DFT-r2SCAN run on SnCdK2S4 (I-4, tetragonal) finished: mean atomic volume = 29 Å³/atom
r²SCAN+rVV10 run on CdLi2GeTe4 (I-4, tetragonal) finished: mean atomic volume = 31 Å³/atom
DFT-HSE06 run on tantalum pentafluoride (C2/m, monoclinic) finished: mean atomic volume = 19 Å³/atom
DFT-r2SCAN run on Sn2LuCsO6 (Cmcm, orthorhombic) finished: mean atomic volume = 20 Å³/atom
DFT-r2SCAN run on chalcopyrite BeSiAs2 (I-42d, tetragonal) finished: mean atomic volume = 19 Å³/atom
DFT-PBEsol run on In2ZnPd3 (P-3m1, trigonal) finished: mean atomic volume = 16 Å³/atom
DFT-r2SCAN run on GaRa2Si3H (P3m1, trigonal) finished: mean atomic volume = 24 Å³/atom
DFT-PBEsol run on Os2Be (I4/mmm) finished: mean atomic volume = 12 Å³/atom
r²SCAN+rVV10 run on Ba2Se2S (I41md, tetragonal) finished: mean atomic volume = 30 Å³/atom
DFT-r2SCAN run on K3AlF6 (R-3) finished: mean atomic volume = 15 Å³/atom
DFT-r2SCAN run on Na2As2SeS3 (P1) finished: mean atomic volume = 24 Å³/atom
r²SCAN+rVV10 run on GaCdSbSe (R3m, rhombohedral) finished: mean atomic volume = 28 Å³/atom